Computed values

1. CsSc9Se12 (P31m, trigonal): PBEsol volume 25.8 Å³/atom
2. Li2HgSnTe4 (I-42m): r2SCAN+rVV10 volume 32.2 Å³/atom
3. Li2Ni2Ga3 (22-1) (C2/m, monoclinic), nonmagnetic calculation: r²SCAN (remark: perhaps lowered by a distortion) surface energy 0.57 J/m2
4. Ba2Sc2(B2O5)(BO3)2 (P21/c): r²SCAN shear modulus 43 GPa, Young's modulus 113 GPa
5. CsBe4As3 (P4/mmm), elements: metals: r2SCAN+rVV10 energy of the cheapest swap of two unlike atoms 3.48 eV
6. HgGaS2Cl (I-42d): G₀W₀@r2SCAN calculated band gap by G0W0 2.86 eV
7. Ni5Si4 (201) (P2_1/m, monoclinic), nonmagnetic calculation: r²SCAN work function 5.00 eV
8. BaSi4O9 (Pbcm, orthorhombic): r²SCAN energy of formation -3.09 eV/atom
9. Lu2ReAl3 (21-30) (P6_3/mmc, hexagonal): r²SCAN surface energy 1.62 J/m2
10. K2Ba5F12 (R-3m, rhombohedral), compare: mixture: RPBE against the same mixture relaxed again energy in RPBE above the mixture of its competing phases 18 meV per atom
11. Na2TbAu2Te4 (20-3) (C2/m, monoclinic): r²SCAN work function 4.69 eV
12. Al4PS2Br5 (Cmc21): an optimally tuned hybrid with spin-orbit coupling calculated band gap 5.80 eV
13. IrOsSbTeSeS (010) (Pc, monoclinic): r2SCAN+rVV10 surface energy 1.13 J/m2
14. Mn2InN (R-3m, rhombohedral): r²SCAN volume 14.5 Å³/atom
15. BaLa2CdSe5 (I4/mcm, tetragonal), neutral vacant selenium site (Va_Se), Se-rich growth conditions: r2SCAN+rVV10 defect formation energy 2.11 eV
16. LiSr2TaN3F (Pbca, orthorhombic): r²SCAN density 5.87 g/cm³, energy above competing phases -15 meV/atom, cohesive energy 5.38 eV/atom